Within PBEsol, PbLaAuSeTe$_{2}$ (space group #63) is found to have a lowest optical phonon at the zone centre (negative if imaginary) of 15.01 cm⁻¹.
Cu$_{3}$AgCl$_{4}$ (space group #121) (under biaxial strain of +1.6% in the (001) plane) was studied in PBEsol, where its lowest optical phonon at the zone centre (negative if imaginary) equals 18.47 cm⁻¹.
Tl4H3F (space group I4/mmm) (on the lattice of K4H3F) was studied in r2SCAN, where its lowest optical phonon at the zone centre (negative if imaginary) equals -823.0 cm⁻¹.
Within PBEsol, ZrRuCoP$_{2}$ (space group #119) is found to have a lowest optical phonon at the zone centre (negative if imaginary) of 114.8 cm⁻¹, a resistivity from phonons at 300 K (in the basal plane) of 36.94 μΩ cm, a resistivity from phonons at 300 K (along c) of 16.58 μΩ cm, an electron-phonon coupling constant λ of 0.482 and an electrons' mean free path at 300 K of 4.965 nm.